We ran ωB97M-V/SMD//B3LYP-D4 on H<sub>3</sub>O⁺-mediated Si–O bond hydrolysis in SiH(GeH<sub>3</sub>)<sub>2</sub>–OH (SiGe cluster model) in aqueous solution (3 additional explicit water molecules, 1 M etchant, associative mechanism) (remark: this method missed its lab check; probably too high, as the hydronium must stay beside the bond) and found that its Gibbs energy of the reactant complex relative to the separated reactants (25 °C) is 28.5 kJ/mol, its Gibbs energy of the first transition state relative to the separated reactants (Si-O forms and H transfer, 25 °C) is 54.3 kJ/mol, its Gibbs energy of the intermediate relative to the separated reactants (adduct, 25 °C) is 44.4 kJ/mol and its Gibbs energy of the second transition state relative to the separated reactants (Si-O breaks and H transfer, 25 °C) is 54.1 kJ/mol.

When the acetic acid-assisted hydrolysis of the Si-N bond of Si(OH)<sub>3</sub>-N(SiH<sub>3</sub>)<sub>2</sub> (a cluster model of silicon nitride) in aqueous solution (3 additional explicit water molecules, 1 M etchant, associative mechanism) is calculated with ωB97M-V/SMD//B3LYP-D4 (remark: this method missed its lab check), the Gibbs energy of the reactant complex relative to the separated reactants (25 °C) is 9.9 kJ/mol, the Gibbs energy of the first transition state relative to the separated reactants (Si-O forms, 25 °C) is 76.9 kJ/mol, the Gibbs energy of the intermediate relative to the separated reactants (adduct, 25 °C) is 54.9 kJ/mol and the Gibbs energy of the product complex relative to the separated reactants (25 °C) is -9.7 kJ/mol.

When the aqueous Sn(OH)-OSnOH + HF reaction (Sn–O cleavage, SnO cluster model) (extra explicit waters: 3, etchant: 1 M, path: new group binds to the metal first) is calculated with LC-ωPBE-D3(BJ)/SMD//B3LYP-D4 (remark: this method missed its lab check; includes the metal's uptake of water; the metal may hold too few waters; forms with a further bridge, which can be much lower, were left out), the Gibbs energy of the reactant complex relative to the separated reactants (25 °C) is -92.7 kJ/mol, the Gibbs energy of the first transition state relative to the separated reactants (Sn-F forms, 25 °C) is -78.5 kJ/mol, the Gibbs energy of the intermediate relative to the separated reactants (with the bond whole and a new group other than water on the metal, 25 °C) is -115.9 kJ/mol and the Gibbs energy of the product complex relative to the separated reactants (25 °C) is -86.6 kJ/mol.

We ran r²SCAN-D4/SMD//B3LYP-D4 on the cleavage of the Ti–O bond by aqueous HF<sub>2</sub>⁻ in the Ti(OH)<sub>3</sub>-OTi(OH)<sub>3</sub> cluster model of TiO<sub>2</sub> (no extra explicit waters, [etchant] = 1 mol/L, route where the incoming group first coordinates the metal) (remark: this method missed its lab check; includes the metal's uptake of water; the metal may hold too few waters; with so few waters the separated reactants lie too high, so the etchant seems too reactive; forms with a further bridge, which can be much lower, were left out) and found that its Gibbs energy of the reactant complex relative to the separated reactants (25 °C) is -25.0 kJ/mol, its Gibbs energy of the first transition state relative to the separated reactants (Ti-F forms and H transfer, 25 °C) is -12.0 kJ/mol, its Gibbs energy of the first intermediate relative to the separated reactants (with the bond whole and a new group other than water on the metal, 25 °C) is -48.1 kJ/mol, its Gibbs energy of the second transition state relative to the separated reactants (Ti-F forms, 25 °C) is -29.1 kJ/mol, its Gibbs energy of the second intermediate relative to the separated reactants (with the bond whole and a new group other than water on the metal, 25 °C) is -70.2 kJ/mol and its Gibbs energy of the third transition state relative to the separated reactants (Ti-O breaks, 25 °C) is -21.3 kJ/mol.

When the aqueous cleavage of the Si-N bond of the silicon-rich nitride cluster model Si(SiH<sub>3</sub>)<sub>3</sub>-NHSiH<sub>3</sub> by H<sub>3</sub>PO<sub>4</sub> (microsolvated by 3 additional H2O, c(etchant) = 1 mol/L, direct path without an adduct) is calculated with ωB97M-V/SMD//B3LYP-D4 (remark: this method missed its lab check), the Gibbs energy of the reactant complex relative to the separated reactants (25 °C) is 29.2 kJ/mol and the Gibbs energy of the product complex relative to the separated reactants (25 °C) is -22.7 kJ/mol.

When aqueous HF/H<sub>3</sub>O⁺ cleavage of the Ge-Cl bond in Ge(OH)<sub>3</sub>-Cl (extra explicit H2O: 3, etchant: 1 mol/L, preassociated, mechanism: associative) is calculated with ωB97M-V/C-PCM//B3LYP-D4 (remark: this method missed its lab check), the Gibbs energy of the reactant complex relative to the separated reactants (25 °C) is 30.6 kJ/mol.

When H2PO4⁻-mediated Si–N bond breaking in the Si(OH)3-NHSi(OH)3 cluster model of silicon nitride in water (3 further explicit waters, etchant at 1 mol/L, associative path) is calculated with LC-ωPBE-D3(BJ)/SMD//B3LYP-D4 (remark: this method missed its lab check), the Gibbs energy of the reactant complex relative to the separated reactants (25 °C) is -12.4 kJ/mol, the Gibbs energy of the first transition state relative to the separated reactants (Si-O forms, 25 °C) is 44.4 kJ/mol, the Gibbs energy of the intermediate relative to the separated reactants (adduct, 25 °C) is -2.8 kJ/mol, the Gibbs energy of the second transition state relative to the separated reactants (Si-N breaks, 25 °C) is 6.6 kJ/mol and the Gibbs energy of the product complex relative to the separated reactants (25 °C) is -43.7 kJ/mol.

When the aqueous cleavage of the Si-N bond of Si(NH2)F2-N(SiH3)2 (a cluster model of silicon nitride) by two HF (3 further explicit waters, etchant at 1 mol/L, its parts already together, associative path) is calculated with PBE0-D3(BJ)/SMD//B3LYP-D4 (remark: this method missed its lab check), the Gibbs energy of the reactant complex relative to the separated reactants (25 °C) is 31.9 kJ/mol, the Gibbs energy of the first intermediate relative to the separated reactants (adduct, 25 °C) is -28.2 kJ/mol, the Gibbs energy of the second transition state relative to the separated reactants (Si-F forms and H transfer, 25 °C) is -15.6 kJ/mol, the Gibbs energy of the second intermediate relative to the separated reactants (adduct, 25 °C) is -43.9 kJ/mol, the Gibbs energy of the third transition state relative to the separated reactants (2 H transfers, 25 °C) is -38.0 kJ/mol and the Gibbs energy of the third intermediate relative to the separated reactants (adduct, 25 °C) is -81.8 kJ/mol.

When Si-Si back-bond oxidation of edge SiH<sub>2</sub>-Si on an H-saturated Si10 cluster mimicking a (100) silicon face, by H<sub>2</sub>O<sub>2</sub> and F⁻ in water (multi-step oxidation pathway, 3 extra explicit waters, 1 mol L⁻¹ pre-associated etchant) is calculated with LC-ωPBE-D3(BJ)/SMD//B3LYP-D4 (remark: this method missed its lab check), the Gibbs energy of the reactant complex relative to the separated reactants (25 °C) is 20.5 kJ/mol, the Gibbs energy of the first transition state relative to the separated reactants (Si-O forms and 2 H transfers, 25 °C) is 76.1 kJ/mol, the Gibbs energy of the intermediate relative to the separated reactants (adduct, 25 °C) is 78.7 kJ/mol, the Gibbs energy of the second transition state relative to the separated reactants (Si-O forms, Si-Si breaks, O-O breaks and H transfer, 25 °C) is 124.2 kJ/mol and the Gibbs energy of the product complex relative to the separated reactants (25 °C) is -446.9 kJ/mol.

When Sn-O scission by NH<sub>3</sub>(aq) in Sn(CH<sub>3</sub>)(OH)<sub>2</sub>-OSn(OH)<sub>2</sub>CH<sub>3</sub> (Sn-oxo resist cluster model) (extra explicit waters: 3, etchant: 1 M, path: new group binds to the metal first) is calculated with ωB97M-V/SMD//B3LYP-D4 (remark: this method missed its lab check; includes the metal's uptake of water; the metal may hold too few waters; forms with a further bridge, which can be much lower, were left out), the Gibbs energy of the reactant complex relative to the separated reactants (25 °C) is -13.8 kJ/mol, the Gibbs energy of the first transition state relative to the separated reactants (Sn-N forms, 25 °C) is 4.4 kJ/mol, the Gibbs energy of the intermediate relative to the separated reactants (with the bond whole and a new group other than water on the metal, 25 °C) is -32.5 kJ/mol, the Gibbs energy of the second transition state relative to the separated reactants (Sn-O breaks, 25 °C) is -8.8 kJ/mol and the Gibbs energy of the product complex relative to the separated reactants (25 °C) is -13.5 kJ/mol.

When the aqueous cleavage of the Ti-N bond of Ti(OOH)(OH)2-NHTi(OH)3 (a cluster model of titanium nitride in peroxide) by acid hydrolysis with H3O⁺ (3 further explicit waters, etchant at 1 mol/L, hydrolysis) is calculated with ωB97M-V/SMD//B3LYP-D4 (remark: this method missed its lab check; includes the metal's uptake of water; the metal may hold too few waters; forms with a further bridge, which can be much lower, were left out), the Gibbs energy of the reactant complex relative to the separated reactants (25 °C) is -36.6 kJ/mol, the Gibbs energy of the transition state relative to the separated reactants (Ti-N breaks, 25 °C) is -13.0 kJ/mol and the Gibbs energy of the product complex relative to the separated reactants (25 °C) is -111.0 kJ/mol.

We ran DLPNO-CCSD(T)/CBS//B3LYP-D4 plus ωB97M-V/SMD solvation on the aqueous-phase reaction of NH<sub>2</sub>O⁻ with SiH(OH)<sub>2</sub>-SiH<sub>3</sub> (Si cluster model) that breaks the Si-Si bond (3 additional explicit water molecules, 1 M etchant, associative mechanism) (remark: this method missed its lab check) and found that its Gibbs energy of the reactant complex relative to the separated reactants (25 °C) is -27.9 kJ/mol, its Gibbs energy of the first transition state relative to the separated reactants (Si-O forms, 25 °C) is 9.2 kJ/mol, its Gibbs energy of the first intermediate relative to the separated reactants (adduct, 25 °C) is -6.3 kJ/mol, its Gibbs energy of the second transition state relative to the separated reactants (Si-Si breaks, 25 °C) is 9.9 kJ/mol, its Gibbs energy of the second intermediate relative to the separated reactants (with the bond broken and a new group on the center, 25 °C) is -11.6 kJ/mol and its Gibbs energy of the third transition state relative to the separated reactants (H transfer, 25 °C) is -11.9 kJ/mol.

When the aqueous cleavage of the Si-H bond of SiH2(CH3)-H (a cluster model of hydrogen-rich SiC or SiCO) by water (adduct-free direct route in pure H₂O, 3 explicit waters in addition to the reactants) is calculated with ωB97M-V/C-PCM//B3LYP-D4 (remark: this method missed its lab check), the Gibbs energy of the reactant complex relative to the separated reactants (25 °C) is 23.3 kJ/mol, the Gibbs energy of the transition state relative to the separated reactants (Si-O forms, Si-H breaks and 4 H transfers, 25 °C) is 145.4 kJ/mol and the Gibbs energy of the product complex relative to the separated reactants (25 °C) is -51.7 kJ/mol.

We ran ωB97M-V/SMD//B3LYP-D4 on the aqueous cleavage of the Zr-N bond of ZrF3-NH2 (a cluster model of the oxidised surface of a nitride of Zr) by F⁻ (3 further explicit waters, etchant at 1 mol/L, a path on which the metal first binds the new group) (remark: this method missed its lab check; includes the metal's uptake of water; the metal may hold too few waters) and found that its Gibbs energy of the reactant complex relative to the separated reactants (25 °C) is -129.6 kJ/mol, its Gibbs energy of the first transition state relative to the separated reactants (Zr-F forms, 25 °C) is -105.1 kJ/mol, its Gibbs energy of the intermediate relative to the separated reactants (with the bond whole and a new group other than water on the metal, 25 °C) is -173.6 kJ/mol, its Gibbs energy of the second transition state relative to the separated reactants (Zr-N breaks, 25 °C) is -125.9 kJ/mol and its Gibbs energy of the product complex relative to the separated reactants (25 °C) is -163.6 kJ/mol.

When the aqueous cleavage of the Al-Sb bond of AlCl2(H2O)-SbH2 (a cluster model of AlSb) by OH⁻ (3 further explicit waters, etchant at 1 mol/L, hydrolysis) is calculated with ωB97M-V/C-PCM//B3LYP-D4 (remark: this method missed its lab check; includes the metal's uptake of water; the metal may hold too few waters), the Gibbs energy of the reactant complex relative to the separated reactants (25 °C) is -97.0 kJ/mol, the Gibbs energy of the first transition state relative to the separated reactants (Al-Sb breaks, 25 °C) is -88.3 kJ/mol, the Gibbs energy of the intermediate relative to the separated reactants (with the bond broken and no new group other than water on the metal, 25 °C) is -106.5 kJ/mol, the Gibbs energy of the second transition state relative to the separated reactants (H transfer, 25 °C) is -99.7 kJ/mol and the Gibbs energy of the product complex relative to the separated reactants (25 °C) is -165.0 kJ/mol.

We ran r²SCAN-D4/SMD//B3LYP-D4 on the aqueous cleavage of the Si-O bond of Si(C(CH3)3)(CH3)2-OSiH3 (a cluster model of a silylated oxide or low-k film) by H3PO4 (microsolvated by 3 additional H2O, c(etchant) = 1 mol/L, direct path without an adduct) (remark: this method missed its lab check) and found that its Gibbs energy of the reactant complex relative to the separated reactants (25 °C) is 22.2 kJ/mol, its Gibbs energy of the transition state relative to the separated reactants (Si-O forms, Si-O breaks and 3 H transfers, 25 °C) is 132.3 kJ/mol and its Gibbs energy of the product complex relative to the separated reactants (25 °C) is 8.4 kJ/mol.